PET-OMat-S (machine-learned potential) predicts that trigonal Zr3Ta2AlC2 (P3m1, No. 156) has an enthalpy of formation of -0.50 eV atom⁻¹.

DFT-PBEsol gives Hg3SnPb2As3Sb3 (Cm) (remark: without LO-TO splitting) a highest phonon wavenumber at q = 0 (without LO–TO splitting) of 206 cm^-1.